HSE06 ΔSCF on r2SCAN geometries predicts that an In atom (with a share of the trapped electrons; neighbours O at 2.16, 2.21, 2.25 and 2.45 Å; nearest metal In at 2.89 Å; 2.93 Å from the defect) at interstitial H (charge -1; as a hydroxyl; nearest metals Zn at 2.4 Å, Zn at 2.9 Å, In at 2.9 Å, Zn at 2.9 Å and In at 3.0 Å) in amorphous In-Zn oxide (In:Zn = 1:3) (remark: not checked against measurements; a learned potential made the glass; it may ionize in a larger cell; metals trap two of the electrons, and in HSE06 such forms are almost never as stable as charge +1; includes a lasting rearrangement of the glass; without the cell's charged background, about 0.2 eV higher per unit of positive charge) has an In 3d core-level binding energy shift relative to the In average in the defect-free film of -0.74 eV.
r2SCAN ΔSCF predicts that an In atom (with a share of the trapped electrons; neighbours O at 2.13, 2.20 and 2.30 Å; nearest metal In at 2.93 Å; 3.19 Å from the defect) at interstitial H (charge -1; as a hydroxyl; nearest metals Ga at 2.6 Å, Ga at 2.7 Å, In at 2.7 Å, In at 2.8 Å and In at 3.2 Å) in amorphous InGaZnO_x (In/Ga/Zn molar ratio 3/1/1) (remark: not checked against measurements; a learned potential made the glass; metals trap two of the electrons, and in HSE06 such forms are almost never as stable as charge +1; without the cell's charged background, about 0.2 eV higher per unit of positive charge) has an In 3d core-level binding energy shift relative to the In average in the defect-free film of -0.11 eV.
r2SCAN ΔSCF predicts that an In atom (neighbours O at 2.14, 2.16, 2.17, 2.22, 2.26 and 2.48 Å; nearest metal Zn at 3.18 Å) in amorphous InGaZnO_x (In/Ga/Zn molar ratio 4/1/1) (defect-free, quenched sample 7) (remark: not checked against measurements; a learned potential made the glass) has an In 3d core-level binding energy shift relative to the In average in the defect-free film of 0.61 eV.
HSE06 ΔSCF on r2SCAN geometries predicts that an In atom (with a share of the trapped electrons; neighbours O at 2.03, 2.13 and 2.16 Å; nearest metal Ga at 2.59 Å; 4.21 Å from the defect) at interstitial H (charge -1; as a hydroxyl; nearest metals Ga at 2.5 Å, Zn at 2.5 Å, Ga at 2.5 Å, Ga at 2.5 Å and Ga at 2.7 Å) in amorphous InGaZnO_x (In/Ga/Zn molar ratio 1/4/1) (remark: not checked against measurements; a learned potential made the glass; metals trap two of the electrons, and in HSE06 such forms are almost never as stable as charge +1; includes a lasting rearrangement of the glass; without the cell's charged background, about 0.2 eV higher per unit of positive charge) has an In 3d core-level binding energy shift relative to the In average in the defect-free film of -0.19 eV.
r2SCAN ΔSCF predicts that an In atom (neighbours O at 2.03, 2.03, 2.16, 2.21 and 2.30 Å; nearest metal In at 3.11 Å; 2.54 Å from the defect) at interstitial H (charge +1; as a hydroxyl; nearest metals In at 2.5 Å, In at 2.6 Å, In at 2.7 Å, In at 2.8 Å and Zn at 2.9 Å) in amorphous In-Zn mixed oxide with a molar In-to-Zn ratio of 5:1 (remark: not checked against measurements; a learned potential made the glass; without the cell's charged background, about 0.2 eV higher per unit of positive charge) has an In 3d core-level binding energy shift relative to the In average in the defect-free film of 0.36 eV.
PBEsol ΔSCF on HSE06 geometries predicts that an In atom (bonded to 6 O at 2.11 to 2.48 Å; 3.6 Å from the defect's centre; 0.3 Å into the amorphous InGaZnO4 from the interface) at an O vacancy with added H (charge +3; 0.6 Å into the amorphous InGaZnO4 from the interface) in a stack of a-SiO$_2$/a-InGaZnO$_4$ stack (model 2) (remark: atoms' shifts narrowly missed their lab check; one small model of the interface; includes a wider rearrangement of the stack; atoms move off their sites; the passivant doesn't stay bonded at the defect; a final state kept from drawing electrons into an empty level) has an In 3d CLS vs. mean BE inside defect-free a-InGaZnO$_4$ of 1.25 eV, an initial-state part of ΔE$_B$(In 3d) w.r.t. the mean E$_B$ of interior sites in amorphous InGaZnO$_4$ with the defect absent of 1.12 eV and a final-state contribution to the In 3d core-level shift relative to the mean line inside defect-free amorphous InGaZnO$_4$ of 0.13 eV.
HSE06 ΔSCF on r2SCAN geometries gives an In atom (with a share of the trapped electrons; neighbours O at 2.13, 2.17, 2.27 and 2.36 Å; nearest metal Zn at 2.61 Å; 5.11 Å from the defect) at an O vacancy holding one H (charge -1; as H on metal; the missing O was bonded to 1 Ga and 2 Zn; nearest metals Ga at 1.8 Å, Zn at 1.9 Å, Zn at 2.5 Å, Ga at 2.9 Å and Zn at 3.4 Å) in amorphous InGaZnO_x (In/Ga/Zn molar ratio 1/3/6) (remark: not checked against measurements; a learned potential made the glass; it may ionize in a larger cell; metals trap two of the electrons, and in HSE06 such forms are almost never as stable as charge +1; without the cell's charged background, about 0.2 eV higher per unit of positive charge) an In 3d core-level binding energy shift relative to the In average in the defect-free film of -1.12 eV.
HSE06 ΔSCF on r2SCAN geometries predicts that an In atom (neighbours O at 2.09, 2.09, 2.18, 2.19, 2.27 and 2.55 Å; nearest metal In at 3.28 Å) in amorphous In-Zn mixed oxide with a molar In-to-Zn ratio of 2:1 (defect-free, quenched sample 7) (remark: not checked against measurements; a learned potential made the glass) has an In 3d core-level binding energy shift relative to the In average in the defect-free film of -0.08 eV.